| Compound | System | Method | Remark | IP [eV] |
|---|---|---|---|---|
| GeBrI | free-standing 2D crystal, bilayer, 180° twist, I on top of I | PBE | doubtful | 6.42 |
| WS₂ | free-standing 2D crystal, bilayer, parallel stacking, S over W | HSE06@PBE | doubtful | 5.49 |